formula, space group, case, theory, remark, emission linewidth at 300 K for electron capture by the 0 charge state [eV]
Sr₃Ga₂O₆, #139, Sr-on-Ga antisite defect, r2SCAN with HSE06 band edges, -, 0.67
orthorhombic CaZrO₃, -, substitutional Al impurity at the Zr site, r2SCAN with HSE06 band edges, further charges may be stable, 0.72